Calculated properties

| Formula | Space group | Case | Method | Remark | Result |
|---|---|---|---|---|---|
| ScZr₄In₅ | #123 | (1 0 1) surface plane, 9.3 Å film | r2SCAN+D3(BJ) | - | work function 3.69 eV |
| D03 Fe3Ga | Fm-3m | Ag substituting for Ga, 1 in 8 | r²SCAN | - | lattice parameter a 5.823 Å; ⟨d⟩ from the doped site to its 8 NNs 2.559 Å; relative change in volume per atom 1.490 % |
| NbNi₃ | #194 | (0001) surface plane, 6.4 Å film | HSE03 | doubtful: it includes the strain energy of another functional's geometry | surface energy σ 2.27 J m⁻² |
| Ta₂Nb₄As₃P₃ | #8 | W_Nb (site 1 of 4), 1 in 12 | r²SCAN | - | mean density of states in a window of roughly ±0.4 eV centred on EF 0.248 states/eV per atom |
| CaTiGeO₅ | #15 | In_Ti, 1 in 4 | HSE | doubtful: it includes the strain energy of another functional's geometry | substitution energy 7.79 eV |
| SrAgSi | #194 | Cᵢ⁰, 24-atom cell, from the pure elements | vdW-DF3-opt2 | doubtful: it includes the strain energy of another functional's geometry | formation energy E_f 2.11 eV |
| Pb₄SnSSe₄ | #160 | As_S, 1 in 4 | GGA-PBEsol | doubtful | substitution energy 1.25 eV |
| HgZnTe₂ | #122 | (1 1 0) surface plane, 11.1 Å film | MS-B86bl | doubtful: it includes the strain energy of another functional's geometry | surface energy σ 0.14 J m⁻² |
| Si2GeC3 | Cm | - | GFN1-xTB (tight binding) | - | electron effective mass 0.57 m_0 |
| AgZn₂AlO₄ | #121 | - | DD-RSH-CAM | - | calculated largest eigenvalue gap in the neighborhood of the Fermi level 3.348 eV; calculated energy gap between occupied and unoccupied states 3.348 eV |
| Cd₄ZnS₅ | #160 | (112̄0) surface plane, 6.1 Å film | HSE | - | CBM depth below vacuum 3.68 eV |
| YbNi2P2 | I4/mmm | (100) surface, 11.5 Å film | HSE | - | calculated energy band gap 0.00 eV |
| Li2IrCl6 | R-3 | S substituting for Cl, 16.7% S | r2SCAN+rVV10 | - | lattice parameter a 6.155 Å; lattice constant c 16.98 Å; ⟨d⟩ from the doped site to its 3 NNs 2.619 Å; relative change in volume per atom 1.615 % |
| Hf5Co4Zn | P4/mmm | - | MACE-MPA-0 (machine-learned potential) | - | elastic tensor component C44 51.72 GPa; VRH Poisson's ratio 0.337; longitudinal acoustic velocity (polycrystalline average) 4.061 km/s; transverse sound velocity vt of the polycrystalline aggregate 2.015 km/s; elastic Debye temperature θD 266.7 K |
| RbKScSbTe4 | P2/m | - | LDA | doubtful | harmonic mean of the directional hole effective masses 0.396 m_0 |
| Sc₂S₃ | #164 | - | r2SCAN+D3(BJ) | - | atomic volume 21.4 A^3/atom |
| TaMo₇ | #123 | v_Mo⁰ (site 3 of 4), 32-atom cell, Ta-rich | GGA-PBEsol | - | formation energy E_f 3.56 eV |
| TiAl2 | I41/amd | Mg substituting for Ti, 12.5% Mg | r²SCAN | - | lattice parameter a 3.965 Å; lattice constant c 24.28 Å; ⟨d⟩ from the doped site to its 12 NNs 2.853 Å; relative change in volume per atom 1.258 % |
| NiTaO₄ | #109 | v_O⁰ (next to 2 Ni and 1 Ta), 36-atom cell | HSE | - | calculated largest eigenvalue gap in the neighborhood of the Fermi level 0.351 eV; cell spin magnetic moment 8 μ_B; largest atomic spin magnetic moment 1.588 μ_B |
| La₂Ru₂Al | #71 | - | rev-vdW-DF2 | doubtful: it includes the strain energy of another functional's geometry | ΔEf -0.32 eV per atom |
| YBiO₃ | #148 | (0001) surface plane, 9.8 Å film | GGA-PBEsol | - | CBM depth below vacuum 3.63 eV |
| PdNiGe | #129 | Ge_Ni⁰, 24-atom cell, from the pure elements | SevenNet-l3i5 (machine-learned potential) | - | formation energy E_f 1.45 eV |
| Mg₂MnGaN₄ | #31 | - | OFR2 | - | largest atomic spin magnetic moment 1.695 μ_B |
| YAlSi | - | (110) film, about 7 Å thick (on the ordered crystal's own axes) | r²SCAN | - | mean density of states in a window of roughly ±0.2 eV centred on EF 0.417 states/eV per atom |
| Hg₃STe₂ | #36 | (1 0 0) surface plane, 13.4 Å film | r²SCAN | - | CBM depth below vacuum 4.56 eV |
| CsClF2 | C2/m | neutral Cl interstitial, 32-atom cell | PBE0 | - | calculated energy gap between occupied and unoccupied states 3.266 eV; cell spin magnetic moment 1 μ_B; largest atomic spin magnetic moment 0.580 μ_B |
| CaBi₂TiO₆ | #146 | Sb_Bi (3-fold site), 1 in 6 | HSE | - | calculated largest eigenvalue gap in the neighborhood of the Fermi level 4.035 eV; calculated energy gap between occupied and unoccupied states 4.035 eV |
| inverse Heusler Mn₂CoGe | - | Zn_Co, 25% Zn | PBEsol+DMFT | - | largest screened d-shell local moment in the paramagnetic phase 2.798 μ_B; max. instantaneous d moment 3.115 μ_B |
| Ga₅Al₃P₈ | #8 | v_Ga⁰ (site 1 of 5), 32-atom cell, from the pure elements | LDA | doubtful: it includes the strain energy of another functional's geometry | formation energy E_f 4.46 eV |
| Cd₂SSe | #8 | Liᵢ⁰, 32-atom cell | HSE | - | calculated largest eigenvalue gap in the neighborhood of the Fermi level 1.639 eV; calculated energy gap between occupied and unoccupied states 0.000 eV |
| Ca₂Pd₂Bi | - | slab model of the (100) surface, about 8 Å thick (on the ordered crystal's own axes), with Ba for the outermost Ca | rev-vdW-DF2 | doubtful | mean density of states in a window of roughly ±0.2 eV centred on EF 0.416 states/eV per atom |
| HfAgZn | - | slab model of the (100) surface, about 8 Å thick (on the ordered crystal's own axes), with Pd for the outermost Ag | r²SCAN | - | work function 4.03 eV |